unsaturated bond on Si coordinated by two Si atoms and one O atom close to where the HfO2/SiO2 film meets the Si(001) surface (model 2), 0.5 Å into the Si from interface 1, the upper (001) face of Si against SiO2, total charge 0, reaction: Si• + NH3 → Si-NH2 + H | RPBE (remark: one path at one site in one model; the bonds that change differ from those named; the released atom ends up bonded, not free; not checked against measurements) | energy of the transition state relative to the neutral dangling bond alone and NH3 in the gas 0.24 eV | energy of the final state relative to the neutral dangling bond alone and NH3 in the gas -0.94 eV
a Ga dangling bond (backed by two As and one O) near the interface of Al2O3 on cation-terminated In0.5Ga0.5As(001), 0.5 Å into the In0.5Ga0.5As from interface 1, the upper cation-terminated (001) face of In0.5Ga0.5As against Al2O3, total charge 0, reaction: among the atoms of Ga• + NH3, a step that breaks N-H and forms Ga-H and Al-O | HSE06 (remark: one path at one site in one model; a more direct path may be much lower; an end point may not be fully relaxed; not checked against measurements) | energy of the transition state relative to the neutral dangling bond alone and NH3 in the gas 1.56 eV